hexagonal intermetallic VNi₆Pt in P6̄m2 by r²SCAN => volume scaling exponent of the magnetic moment 7.77, hydrostatic bulk modulus 216 GPa
trigonal magnesium phosphide Mg₃P₂ in P3̄m1 by r2SCAN+SOC => valence-band spin splitting 0.00 meV, VB spin-splitting coefficient α 0.00 eV Å, SOC-induced conduction-band spin splitting 0.00 meV, coefficient α of the linear-in-k spin splitting in the conduction band 0.00 eV Å
orthorhombic rubidium thallium beryllium fluoride RbTlBe₂F₆ in Imma by r2SCAN shifted to the HSE06 gap => long-wavelength limit of the optical refractive index n_∞ 1.54, ion-clamped dielectric constant 2.38, index of refraction at 589 nm 1.56, optical anisotropy Δn in the long-wavelength limit 0.056, birefringence at 589 nm 0.067, Abbe number (ν_d) 42
monoclinic tin iridium sulfide SnIrS₄ in C2/m by r2SCAN+rVV10 => electric field gradient V_zz at Sn -7.32 ×10²¹ V/m², EFG asymmetry parameter η at the Sn site 0.77
tetragonal intermetallic ScTiAg₄ in P4/mmm by r²SCAN => average Bader charge of Sc 1.58 e, average Bader charge of Ti 1.36 e, average Bader charge of Ag -0.73 e
orthorhombic lanthanum nickel phosphide La₃Ni₆P₅ in Pmmn by r²SCAN => volume 16.0 Å3/atom
rhombohedral intermetallic Y₃Mg₈ in R3̄m by r²SCAN (remark: metallic, and in good metals electrons carry most of the heat) => ratio of bulk modulus to shear modulus 1.51, longitudinal sound velocity v_L 5.33 km/s, shear wave velocity 3.16 km/s, mean sound velocity v_m 3.50 km/s, Debye temperature T_D 356 K, amorphous limit of the lattice thermal conductivity 0.76 W/(m·K)
tetragonal Ba₂Ge₂Bi in P4/mbm by r2SCAN+rVV10 => width of the hyperbolic region 0.00 eV, mean imaginary dielectric constant ε₂ due to interband transitions at wavelengths of 800 to 2500 nm 24
cubic lead lanthanum iodide PbLa₃I₃ in I4₁32 by HSE => calculated band-gap energy (incl. SOC) 0.00 eV
rhombohedral francium americium selenide FrAmSe₂ in R3̄m by HSE => calculated E_gap 1.04 eV
rhombohedral Bi₂SeS₂ in R3̄m by r²SCAN => r²SCAN bandgap excluding SOC 1.09 eV
tetragonal nickel aluminum silicide Ni₂AlSi in P4/mmm by r²SCAN => Ni 3d electron count per atom (filled states) 8.9, nickel 3d band centre (filled states only, Fermi level at zero) -2.86 eV, Al 3p electron count per atom (filled states) 2.5, aluminum 3p band centre (filled states only, Fermi level at zero) -4.84 eV, Si 3p electron count per atom (filled states) 3.0, silicon 3p band centre (filled states only, Fermi level at zero) -5.82 eV